DFT results

With PBE0@PBE, we obtain for a nanosheet of Nb4SiTe4 (remark: doubtful: the step to a band edge, which was taken from another method's bands, may not hold here) a theoretical smallest direct gap of 0.943 eV.
With GW (G0W0 from PBE), we obtain for CuPt-ordered AlAs2Ga [R3m] a theoretical smallest direct gap of 1.728 eV.